## Na2PdPtCuAg (Cm), (001) surface
RPBE results
remark: relaxed again to a volume 8% larger than its try's
H adsorption energy (RPBE): -0.43 eV
energy of adsorption of OH (GGA-RPBE): -0.18 eV
RPBE adsorption energy of H relative to that of OH: -0.25 eV

## NaTaPd5 (P4/mmm)
r2SCAN meta-GGA results
average volume per atom: 19 Å³ per atom